First-principles data

Q: What does r²SCAN shifted to the HSE06 gap give for TlMgPS4 (P21/m, No. 11)?
A: The optical absorption edge at 1 μm⁻¹ (direct transitions only) is 3.35 eV, the theoretical absorption onset energy minus bandgap is 0.61 eV, the optical absorption edge at 10 μm⁻¹ (direct transitions only) is 3.85 eV, the coefficient of direct absorption for 589 nm light is 0.00 per μm and the ideal solar cell efficiency for a 0.5 μm thick absorber with direct absorption only is 2.2 %.

Q: What does r²SCAN shifted to the HSE06 gap give for dirubidium tetraborate (P-1, No. 2)?
A: The optical absorption edge at 1 μm⁻¹ (direct transitions only) is 7.18 eV, the theoretical absorption onset energy minus bandgap is 0.80 eV, the optical absorption edge at 10 μm⁻¹ (direct transitions only) is 8.36 eV, the coefficient of direct absorption for 589 nm light is 0.00 per μm and the ideal solar cell efficiency for a 0.5 μm thick absorber with direct absorption only is 0.0 %.

Q: What does r²SCAN+U shifted to the HSE06 gap give for AgNiF3 (R-3c)?
A: The optical absorption edge at 1 μm⁻¹ (direct transitions only) is 4.64 eV, the theoretical absorption onset energy minus bandgap is 0.64 eV, the optical absorption edge at 10 μm⁻¹ (direct transitions only) is 6.17 eV, the coefficient of direct absorption for 589 nm light is 0.00 per μm and the ideal solar cell efficiency for a 0.5 μm thick absorber with direct absorption only is 0.0 %.

Q: What does r²SCAN+rVV10 shifted to the HSE06 gap give for GeOF2 (C2/m, No. 12)?
A: The optical absorption edge at 1 μm⁻¹ (direct transitions only) is 6.31 eV, the theoretical absorption onset energy minus bandgap is 0.19 eV, the optical absorption edge at 10 μm⁻¹ (direct transitions only) is 7.12 eV, the coefficient of direct absorption for 589 nm light is 0.00 per μm and the ideal solar cell efficiency for a 0.5 μm thick absorber with direct absorption only is 0.0 %.